First-principles data

crystal	symmetry	system	theory	remark	formation energy [eV]
LuTlSe2	R-3m	neutral Cu interstitial, 28-atom cell, from the pure elements	LDA	doubtful: it includes the strain energy of another functional's geometry	1.38
Tl<sub>3</sub>AsSe<sub>2</sub>S	Cm	neutral S on the Se site, 28 atoms per supercell, pure elements as reference	PBEsol	doubtful: it includes the strain energy of another functional's geometry	-0.07
Zr<sub>2</sub>Sn<sub>2</sub>S<sub>3</sub>Se<sub>5</sub>	P1	neutral Zr-site vacancy (next to 2 S and 4 Se), 24 atoms per supercell, pure elements as reference	PBE+D3(BJ)	-	6.68
SnGe2SiO8	P2	neutral Ge vacancy (site 2 of 2), 24-atom cell, from the pure elements	PBEsol	-	11.09
ZrTiSe<sub>4</sub>	P2/m	neutral Se-site vacancy (next to 2 Ti and 1 Zr), +2.4% biaxial (100) strain, 24-atom supercell, elemental reference states	PET-OMat-S (machine-learned potential)	doubtful: it includes the strain energy of another functional's geometry	1.54
In<sub>5</sub>Bi	R-3m	neutral In-site vacancy (8-fold site), 24-atom cell, Bi-rich growth conditions	PBE	-	0.43
Sb<sub>2</sub>Te<sub>3</sub>	Pnma	neutral Te-site vacancy (site 3 of 3), 40-atom cell, Te-rich growth conditions	MACE-MPA-0+D3(BJ) (machine-learned potential)	-	1.09
GaAlN<sub>2</sub>	P3m1	neutral Ga-site vacancy (site 2 of 2), 32 atoms per supercell, pure elements as reference	SevenNet-l3i5+D3(BJ) (machine-learned potential)	-	7.56
Ga<sub>2</sub>InAlO<sub>6</sub>	R3, no. 146	neutral V<sub>O</sub> defect (site 1 of 2), 40-atom cell, from the pure elements	SevenNet-0+D3(BJ) (machine-learned potential)	-	4.39
InGaPAs	P1	neutral P vacancy (site 1 of 3), 24-atom cell, from the pure elements	PBEsol	doubtful: it includes the strain energy of another functional's geometry	2.35
HfZr<sub>2</sub>TiO<sub>8</sub>	I-4	neutral Ti self-interstitial, 24 atoms per supercell, pure elements as reference	SevenNet-l3i5 (machine-learned potential)	-	1.32
Ti<sub>4</sub>NbN<sub>5</sub>	C2/m	neutral Ti-site vacancy (site 1 of 2), 30 atoms per supercell, pure elements as reference	r2SCAN	-	2.68
Re<sub>2</sub>C	P6<sub>3</sub>/mmc	neutral Re-site vacancy, 24-atom cell, C-rich growth conditions	PBEsol	doubtful: it includes the strain energy of another functional's geometry	4.81
tetragonal SiS<sub>2</sub>	-	neutral S on the Si site, 24-atom cell, Si-rich growth conditions	PET-OMat-S (machine-learned potential)	-	5.24
In<sub>2</sub>AlAs<sub>3</sub>	I-4m2	neutral In-site vacancy, 30 atoms per supercell, pure elements as reference	MACE-MPA-0 (machine-learned potential)	-	2.15
GaAl<sub>2</sub>N<sub>3</sub>	Cm	neutral Al-site vacancy (site 4 of 4), 36 atoms per supercell, pure elements as reference	PBEsol	-	9.50